{"formula": "TaSnSe₂(11-20)", "sg": "P6₃/mmc", "case": "thickness t = 6.8 Å", "xc": "PBEsol", "surface energy [J/m²]": 0.96}